β-SeO₂, +1.6% biaxial (001) strain at constant perpendicular cell length by G0W0+BSE → binding energy of the lowest direct exciton 1.020 eV, energy of the lowest bright exciton 4.764 eV, refractive index at 589 nm with excitons 2.088 [measured: unstrained SeO2 (P42/mbc): refractive index = 1.76 (at 589 nm)]
LuTaO₄ (space group I4₁/a) by HSE06+BSE (remark: doubtful) → binding energy of the lowest direct exciton 0.828 eV, energy of the lowest bright exciton 5.513 eV, refractive index at 589 nm with excitons 2.179
LaHf₂NbO₈ (space group I-4) by HSE06+BSE (remark: doubtful) → binding energy of the lowest direct exciton 0.671 eV, energy of the lowest bright exciton 4.483 eV, refractive index at 589 nm with excitons 2.250
PbCl₄ (space group C2/c), P = 3 GPa by G0W0+BSE → binding energy of the lowest direct exciton 0.628 eV, energy of the lowest bright exciton 3.010 eV, refractive index at 589 nm with excitons 2.155
TlVF₆ (space group R-3m), with the lattice vectors of TlTaF₆ by G0W0+BSE → binding energy of the lowest direct exciton 3.714 eV, energy of the lowest bright exciton 4.486 eV, refractive index at 589 nm with excitons 1.608
CsRbSrS2O8 (space group R3m), on the lattice of CsRbSrSe2O8 by HSE06+BSE → binding energy of the lowest direct exciton 1.154 eV, refractive index at 589 nm with excitons 1.661
Lu₃CuAg₂O₆ (space group C2/m) by HSE06+BSE (remark: doubtful) → binding energy of the lowest direct exciton 0.645 eV, refractive index at 589 nm with excitons 2.325
CsLi₂BiBr₆ (space group R-3), -0.5% equibiaxial strain in (10-10) by HSE06+BSE → binding energy of the lowest direct exciton 0.912 eV, energy of the lowest bright exciton 3.565 eV, refractive index at 589 nm with excitons 2.084
InNbO₄ (space group Pnc2), -1.2% equibiaxial strain in (001) by HSE06+BSE → binding energy of the lowest direct exciton 0.622 eV, energy of the lowest bright exciton 4.539 eV, refractive index at 589 nm with excitons 2.316
anhydrite (CaSO₄) (space group Cmcm), uniaxially strained by +0.8% along [100] by HSE06+BSE → binding energy of the lowest direct exciton 1.535 eV, energy of the lowest bright exciton 7.266 eV, refractive index at 589 nm with excitons 1.707 [measured: unstrained CaSO4 (anhydrite, Cmcm): refractive index = 1.57]
Cs₂PbSe₂O₈ (space group R-3m) by G0W0+BSE → binding energy of the lowest direct exciton 1.555 eV, energy of the lowest bright exciton 4.960 eV, refractive index at 589 nm with excitons 1.848
Ba2ScAgO4 (space group P4/mmm) by HSE06+BSE → binding energy of the lowest direct exciton 0.647 eV, refractive index at 589 nm with excitons 2.312
ordered Sr₀.₅Ca₀.₅SbO₂Cl (space group Amm2) by G0W0+BSE → binding energy of the lowest direct exciton 0.664 eV, refractive index at 589 nm with excitons 2.102
zircon (ZrSiO₄), +2% equibiaxial strain in (110) by HSE06+BSE → binding energy of the lowest direct exciton 0.884 eV, energy of the lowest bright exciton 5.761 eV, refractive index at 589 nm with excitons 2.046 [measured: unstrained ZrSiO4 (zircon, I41/amd): refractive index = 1.923 (at 589 nm, approximate)]
Ba₂GaTaO₆ (space group Fm-3m) by HSE06+BSE → binding energy of the lowest direct exciton 0.819 eV, refractive index at 589 nm with excitons 2.240
MgLiVO4 (space group Cmcm), at 5 GPa by HSE06+BSE → binding energy of the lowest direct exciton 1.970 eV, energy of the lowest bright exciton 3.530 eV, refractive index at 589 nm with excitons 1.987